hexagonal HfSiC₂ (space group P6₃mc) by PBE => elastic constant C13 115.8 GPa, elastic constant C33 262.3 GPa, elastic constant C44 31.34 GPa, ν_VRH 0.343, longitudinal wave speed cL in a polycrystal 5.763 km/s, transverse acoustic velocity vT in polycrystalline form 2.819 km/s
tetragonal TaSbS₅ (space group I4mm) by PBE => DOS within ~0.2 eV of EF 0.435 states/eV per atom